Computed values

## HfO₆Sr₂Zr (space group P4/mmm)
DFT-PBEsol results
remark: doubtful
hole eff. mass (directional harmonic avg.): 1.257 m0

## Bi₂Se₃ (space group Pnma)
DFT-PBEsol results
remark: doubtful
hole eff. mass (directional harmonic avg.): 0.329 m0
measured: Bi2Se3 (R-3m): hole mass = 0.12 m_e

## AgORb (space group I4/mmm), ε_biax = -0.5% in the (100) plane
DFT-r2SCAN results
remark: doubtful
hole eff. mass (directional harmonic avg.): 4.032 m0

## CdBr2, sheet, on the lattice of CdCl2
DFT-PBEsol results
hole eff. mass (directional harmonic avg.): 0.628 m0

## Li₂NbO₆Ta (space group R3), uniaxial ε_[0001] = +3%, ε⊥ = 0
DFT-PBE results
hole eff. mass (directional harmonic avg.): 1.820 m0
E_strain: 6.362 meV per atom
tension-positive uniaxial stress: 6.582 GPa

## AlGaInLuO₆ (space group Cm)
DFT-PBE results
remark: doubtful
hole eff. mass (directional harmonic avg.): 2.442 m0

## ordered Ga₀.₇₅Al₀.₂₅Sb (space group Pmm2)
DFT-r2SCAN results
hole eff. mass (directional harmonic avg.): 0.120 m0

## Al₂O₃ (space group R3m)
DFT-PBE results
hole eff. mass (directional harmonic avg.): 0.778 m0

## GeO₈SiSn₂ (space group Cmmm), uniaxial ε_[010] = +1.5%, ε⊥ = 0
DFT-PBEsol results
remark: doubtful: the differences between the cells may be largely numerical noise or rounding
hole eff. mass (directional harmonic avg.): 1.416 m0

## F₄NiRbTl (space group I4mm)
LDA+U results
hole eff. mass (directional harmonic avg.): 1.579 m0
largest on-site spin moment: 1.774 μ_B

## AlO₆Pb₂Ta (space group P4/mmm), strained +4.5% in shear between [001] and [110]
DFT-PBEsol results
remark: doubtful: the differences between the cells may be largely numerical noise or rounding
hole eff. mass (directional harmonic avg.): 0.451 m0

## AlGaInO₆Sc (space group R3), ε_biax = -2.25% in the (0001) plane
vdW-DF results
hole eff. mass (directional harmonic avg.): 2.034 m0

## As₃B₂In₄Sb₃ (space group C2)
DFT-r2SCAN results
remark: doubtful: the gap is so narrow that the bands may be inverted
hole eff. mass (directional harmonic avg.): 0.063 m0

## B₆N₅P (space group Cm)
DFT-r2SCAN results
hole eff. mass (directional harmonic avg.): 0.328 m0

## BiLaO₆Ti (space group P312)
DFT-PBE results
remark: doubtful
hole eff. mass (directional harmonic avg.): 4.356 m0

## HfSe₈Sn₂Zr (space group C2)
DFT-r2SCAN results
remark: doubtful
hole eff. mass (directional harmonic avg.): 0.688 m0

## Mg3CdO4 (space group Pm-3m), -0.5% biaxial strain in the (111) plane
DFT-PBE results
remark: doubtful
hole eff. mass (directional harmonic avg.): 0.734 m0

## ordered Sn₀.₆₂₅Ge₀.₃₇₅O (space group Cm)
DFT (LDA) results
hole eff. mass (directional harmonic avg.): 1.592 m0

## Ga5P3As2 (space group Cm)
DFT-PBEsol results
hole eff. mass (directional harmonic avg.): 0.157 m0

## MoSSe, 2D sheet, uniaxial strain of +0.8% in the sheet plane, transverse to the shortest primitive vector
DFT (LDA) results
hole eff. mass (directional harmonic avg.): 0.652 m0
E_strain: 0.666 meV per atom
σ2D (uniaxial, tensile positive): 1.000 N/m

## ordered Mg₀.₆Cd₀.₄O (space group Immm)
DFT-PBE results
hole eff. mass (directional harmonic avg.): 1.540 m0

## CaGe₂Sc₂ (space group P4mm)
DFT-r2SCAN results
hole eff. mass (directional harmonic avg.): 0.495 m0

## KLaSn2O6 (space group P4/mmm)
DFT-PBEsol results
remark: doubtful
hole eff. mass (directional harmonic avg.): 1.991 m0

## Al₂LaO₆Y (space group P-3m1)
DFT-PBE results
hole eff. mass (directional harmonic avg.): 1.742 m0